Computed values

[r2SCAN] Ca3Ga5 (space group P21/m), Zn-for-Ga substitution (ZnGa) (site 1 of 3), 1 of 20 replaced: lattice constant a = 4.406 Å, lattice constant b = 14.99 Å, lattice constant c = 5.799 Å, mean distance from the doped site to its 2 nearest neighbours = 2.630 Å, change in volume per atom = 0.020 %